Computed values

free-standing SnO2(110) thin film (rutile, P42/mnm, 6 cation layers), 2×1 cell, bare, doped with 2 Al for Sn and 1 O vacancy per 43 Å² cell, dopants in the second cation layer
functional: one-shot HSE06 on r2SCAN+rVV10 orbitals and geometries
remark: the same calculation in r2SCAN+rVV10 missed its lab check
segregation energy from the film's middle (negative if favorable): 0.123 eV per Al